Simulation summary

B3LYP-D4/C-PCM with no outer waters run on aqueous [B(C4H4O6)(OH)], trigonal planar, singlet, ligand bound by 2 alcohol O, protonated at carboxyl O ×2; ligand, in any protonation state: L-tartrate finished: bond length from B to the ligand's alcohol O = 1.381 Å, bond length from B to hydroxide = 1.348 Å